Computed values

(2,4-dimethylpentadienyl)(ethylcyclopentadienyl)ruthenium adsorbed on β-Si3N4(0001) with 6.0 NH2 and 6.0 NH per nm², molecular adsorption, coverage 0.67 nm⁻²; HSE06-D3//r²SCAN+rVV10 (remark: not checked against measurements); adsorption energy (negative if bound) -0.80 eV
adsorbed BI<sub>3</sub> on Mo(321); rev-vdW-DF2 (remark: this method missed its lab check; an adsorbate has partly split; some starts fell apart, so it may be short-lived); adsorption energy (negative if bound) -2.33 eV; formation energy (against HI(g), BH3(g) and H2(g)) -4.03 eV
CH3CH2CH2CH3 adsorbed on Si-terminated C54-TiSi2(111); optB88-vdW//rev-vdW-DF2 (remark: the same calculation in rev-vdW-DF2 missed its lab check); adsorption energy (negative if bound) -0.47 eV; formation energy (against CH4(g) and H2(g)) 1.49 eV
adsorbed NF<sub>3</sub> on hydroxylated hexagonal-phase La<sub>2</sub>O<sub>3</sub>(0001) with a hydroxyl density of 10.0 OH nm⁻², molecular adsorption, coverage 0.83 nm⁻²; HSE06-D3//r²SCAN+rVV10 (remark: not checked against measurements; one of several forms of this termination; the surface is metastable, as it has a lower form; at best metastable, as a reacted form is lower in r2SCAN+rVV10); adsorption energy (negative if bound) -0.21 eV
AlMe2Cl on Br-terminated Si(100)-(2×1) with one Br per dimer atom, molecular adsorption, coverage 0.85 nm⁻²; RPA+rSE@PBEsol//r²SCAN+rVV10 (remark: not checked against measurements; counts from the monomer, though the vapour can be largely dimers; at best metastable, as a reacted form is lower in r2SCAN+rVV10); adsorption energy (negative if bound) -0.44 eV
WCl<sub>5</sub> adsorption complex on OH-covered amorphous SiO<sub>2</sub>, with 4.1 OH groups/nm², molecular adsorption, coverage 0.69 nm⁻²; HSE06-D3//r²SCAN+rVV10 (remark: the same calculation in r2SCAN+rVV10 missed its lab check; one small patch, and a learned potential made the glass; the surface is metastable, as it has a lower form); adsorption energy (negative if bound) -1.16 eV
RuCp2 adsorbed on fluorinated monoclinic HfO2(001), with 7.6 bridging F per nm², molecular adsorption, coverage 0.95 nm⁻²; RPA@PBEsol//r²SCAN+rVV10 (remark: not checked against measurements; one of several forms of this termination; the surface is metastable, as it has a lower form); adsorption energy (negative if bound) -0.59 eV
RuO<sub>3</sub> adsorbed on I-precovered Ru(0001) with 5.9 I atoms per nm², 1.02 nm² surface supercell; optB88-vdW//rev-vdW-DF2 (remark: the same calculation in rev-vdW-DF2 missed its lab check on clean surfaces); adsorption energy (negative if bound) -2.92 eV; change in adsorption energy from the clean surface (positive if weaker) 1.96 eV